First-principles data

DFT (LDA) predicts that tetragonal RuRh2Co(110) (P4/mmm, tetragonal) (3.7 Å thick layer) has a magnetic moment of 0.61 μB/atom.